Computed values

According to MACE-MPA-0 (machine-learned potential), NbIrCo2 (Amm2) has a V/N of 13.3 Å3/atom.